Computed values

Q: What does RPA on RPBE's orbitals, for r²SCAN's lowest face give for TaZn3 (No. 221)?
A: The RPA surface energy is 2.25 J/m2.